Calculated properties

formula & system & functional & remark & result \\
\hline
NH-terminated TiN(111) (a full NH monolayer on the sites of the next N layer) & reaction N-H* + MoO2Cl2 → N-MoOCl2(OH)*, cell footprint 0.93 nm² & rev-vdW-DF2//r2SCAN+rVV10 & r2SCAN+rVV10 missed its lab check on barriers & ΔE‡ relative to the separated reactants -0.08 eV \\
melt-quenched amorphous InGaZnO$_{4}$ (quench rate 3 K/ps) & O atom (bonded to 3 In and 1 Zn at 1.95 to 2.32 Å), quenched sample no. 2, free of defects & r2SCAN & such values missed their lab check; a learned potential made the glass & ¹⁷O quadrupole coupling constant (C_Q) 1.31 MHz; asymmetry η$_{Q}$ of the quadrupole coupling tensor 0.55 \\